When TaZrCoSi2 in C2/m, No. 12 is calculated with DFT (r2SCAN), the ⟨dNN⟩ (Ta site, 10-fold coordination) is 2.734 Å. We ran DFT (PBEsol) on Pb2CPNIBr in Pm, No. 6 and found that its E_form is -0.24 eV per atom. We ran MACE-MPA-0 (machine-learned potential) on Ba2GaSnAs in P2_1/m, No. 11 and found that its atomic volume is 36.1 Å³ per atom. We ran hybrid DFT (HSE06) on CuCd2ScTe4 in I-42m, No. 121 and found that its calculated VBM–CBM gap is 2.09 eV. When Hf5Ga6 in Cmmm is calculated with DFT (PBEsol), the atomic volume is 18.1 Å³ per atom. When ZrNb2Mn in P4/mmm (+4.5% uniaxial strain along [110], other dimensions held) is calculated with DFT (r2SCAN), the average DOS within approximately ±0.2 eV of the Fermi level is 0.931 states/eV per atom, the mean Fermi velocity ⟨vF⟩ is 3.705 10⁵ m/s, the energy difference ΔE with respect to the unstrained lattice is 20.12 meV atom⁻¹ and the uniaxial tensile stress (negative in compression) is 8.181 GPa. We ran DFT (r2SCAN) on Hf6ScGaN in F-43m, No. 216 and found that its average DOS within approximately ±0.2 eV of the Fermi level is 1.068 states/eV per atom. When MgCd5ZnTe7 in R3m, No. 160 (uniaxial strain ε = +2% along [11-20]) is calculated with DFT (r2SCAN), the average Poisson strain is -0.666 %.